Ge2 Pb1 Si1 [R3m, #160], (11-20) facet, t_film = 12.7 Å | DFT (LDA) | D(E) averaged from about 0.2 eV below to about 0.2 eV above EF 0.315 states/eV per atom
Ir1 Ru1 [P-3m1, #164] | DFT (PBE) | D(E) averaged from about 0.2 eV below to about 0.2 eV above EF 0.852 states/eV per atom
Fe1 Ni1 [P-6m2, #187], (11-20) facet, t_film = 3.7 Å | RPBE | D(E) averaged from about 0.2 eV below to about 0.2 eV above EF 1.235 states/eV per atom | spin polarization near EF -76.30 % | largest local magnetic moment (spin contribution) 3.120 μB
Ti2BC [P21/m], (100) surface, 4.4 Å film | rev-vdW-DF2 | D(E) averaged from about 0.2 eV below to about 0.2 eV above EF 0.537 states/eV per atom
RuPdGe2 [P21], (100) surface, 9.7 Å film | DFT (r2SCAN) | D(E) averaged from about 0.2 eV below to about 0.2 eV above EF 0.278 states/eV per atom
indium monobismuthide (InBi) [P4/nmm, #129], (001) facet, t_film = 19.6 Å | revPBE (remark: doubtful) | D(E) averaged from about 0.2 eV below to about 0.2 eV above EF 0.309 states/eV per atom
Mo1 Pt1, thin film exposing the (100) face, t_film ≈ 11 Å, surface ∥ parent {0001}_hex, Co replacing the outermost Mo | BLYP | D(E) averaged from about 0.2 eV below to about 0.2 eV above EF 1.150 states/eV per atom | spin polarization near EF -30.56 % | largest local magnetic moment (spin contribution) 1.790 μB
Re1 Ta1 [Cmmm, #65], (100) facet, t_film = 11.0 Å | r2SCAN+SOC | D(E) averaged from about 0.2 eV below to about 0.2 eV above EF 0.744 states/eV per atom
C40 NbSi2 [P6222], (0001) surface, 10.9 Å film | r2SCAN+rVV10 | D(E) averaged from about 0.2 eV below to about 0.2 eV above EF 0.699 states/eV per atom
O4 V1 W1 [Cmmm, #65], (010) facet, t_film = 13.7 Å | DFT (PBE) | D(E) averaged from about 0.2 eV below to about 0.2 eV above EF 0.469 states/eV per atom | spin polarization near EF 48.80 % | largest local magnetic moment (spin contribution) 1.734 μB
Ga1 In2 [I4/mmm, #139], (001) facet, t_film = 18.9 Å | r2SCAN+D3(BJ) | D(E) averaged from about 0.2 eV below to about 0.2 eV above EF 0.381 states/eV per atom
CsCl-type GdCd [Pm-3m], (110) surface, 5.3 Å film | DFT (r2SCAN) (remark: doubtful) | D(E) averaged from about 0.2 eV below to about 0.2 eV above EF 0.755 states/eV per atom | spin polarization near EF 6.28 %